## IrPd [R$\bar{3}$m, No. 166], (10$\bar{1}$1) facet, film 9.4 angstroms in thickness
DFT-PBEsol results
work function: 5.24 eV

## Mg$_4$OSb$_2$ [I4/mmm, No. 139], (001) facet, film 21.6 angstroms in thickness
DFT-PBEsol results
work function: 4.28 eV

## GeMo [P6/mmm, No. 191], (10$\bar{1}$0) facet, film 15.6 angstroms in thickness
DFT-PBE results
work function: 4.24 eV

## MoTaW [Fmm2, No. 42], (100) facet, film 4.8 angstroms in thickness
DFT-PBE results
work function: 3.98 eV

## Ge2Se3S, sheet
DFT-PBE results
remark: doubtful
work function: 5.75 eV

## InN$_2$Y [P4/mmm, No. 123], (110) facet, film 4.8 angstroms in thickness
PW91 results
work function: 3.59 eV

## GeSb$_2$SeTe$_3$ [R3m, No. 160], isolated sheet, 2 monolayers
rev-vdW-DF2 results
remark: doubtful
work function: 5.93 eV

## CaF2-type Al$_2$Pt, (110) facet, film 10.4 angstroms in thickness
DFT-PBEsol results
work function: 4.60 eV

## Al2Cu, (101) film, about 10 Å thick, with Ru for the outermost Cu
PW91 results
work function: 4.62 eV

## B$_2$CoFeNi$_2$ [Fmm2, No. 42], (110) facet, film 5.4 angstroms in thickness
DFT-PBE results
work function: 4.57 eV

## B19 PtTi, (001) facet, film 14.5 angstroms in thickness
DFT-r2SCAN results
work function: 3.91 eV

## hcp Pd, (10$\bar{1}$0) facet, film 14.1 angstroms in thickness
DFT-r2SCAN results
work function: 5.20 eV
experiment: Pd (fcc, Fm-3m): work function = 5.12 eV

## CsCl-type AlIr, (110) facet, film 8.5 angstroms in thickness
DFT-PBE results
work function: 5.06 eV

## GeIn$_2$Te$_4$, neutral indium antisite on the germanium site in a sheet, 28 atoms per supercell
DFT (LDA) results
work function: 5.23 eV

## CdSnSb2 [R3m], (11-20) surface, 7.1 Å film
DFT-PBE results
work function: 4.74 eV

## BiKMg, film with its surfaces parallel to the (100) planes, ≈7-Å-thick layer with the outermost K substituted by Hg, indices in the ordered crystal's lattice basis
DFT-HSE06 results
remark: doubtful: this k-mesh is coarse for a metal
work function: 4.38 eV

## B2 AlRu, (110) facet, film 6.3 angstroms in thickness
DFT-PBEsol results
work function: 4.80 eV

## MnP-type GePd [Pnma, No. 62], (010) facet, film 3.6 angstroms in thickness
DFT-r2SCAN results
work function: 4.95 eV

## rock-salt HfN, (001) facet, film 9.1 angstroms in thickness
PBE+rVV10L results
work function: 2.56 eV
experiment: HfN (Fm-3m): work function = 3.7 eV

## CHfN$_2$Zr$_2$ [Immm, No. 71], (001) facet, film 9.8 angstroms in thickness
DFT-PBE results
work function: 2.49 eV

## MoW$_2$ [Fmmm, No. 69], (001) facet, film 13.4 angstroms in thickness
PW91 results
work function: 4.80 eV

## rock-salt LaSe [Fm$\bar{3}$m, No. 225], (110) facet, film 6.4 angstroms in thickness
rev-vdW-DF2 results
work function: 2.90 eV

## Si$_4$TaTi [F222, No. 22], (110) facet, film 6.2 angstroms in thickness
DFT-r2SCAN results
work function: 4.25 eV

## NiSi, film with its surfaces parallel to the (001) planes, thickness of about 11 Å, with substitution of the outermost Ni by Pt
revPBE results
work function: 4.52 eV